Simulation summary

Calculations on GeSi₇C₈ (space group #160) (-3% uniaxial strain along [0001]) with GFN1-xTB (tight binding) yield a CBM effective mass of 0.60 m_0.
With DFT (r2SCAN), we obtain for SnSi₃O₈ (space group #65) (on the lattice of GeSi3O8) a CBM effective mass of 0.42 m_0.